DFT results

According to GGA-PBE, manganese nickel nitride (Mn3NiN) (No. 123) (-1% [110] uniaxial strain) has an electronic density of states near the Fermi level (within about 0.2 eV) of 0.858 states/eV per atom, a spin polarization near EF of 54.60 % and a maximum site-projected spin moment of 3.398 μB.
At the GGA-PBEsol level, Pt4SiGe3 (Pm) shows an electronic density of states near the Fermi level (within about 0.2 eV) of 0.240 states/eV per atom.
According to revTPSS, Ca2Ag2SbAs (No. 25) has an electronic density of states near the Fermi level (within about 0.2 eV) of 0.326 states/eV per atom.
According to LDA, TaRuBa2O6 (No. 123) has an electronic density of states near the Fermi level (within about 0.2 eV) of 0.361 states/eV per atom, a spin polarization near EF of -14.96 % and a maximum site-projected spin moment of 0.580 μB.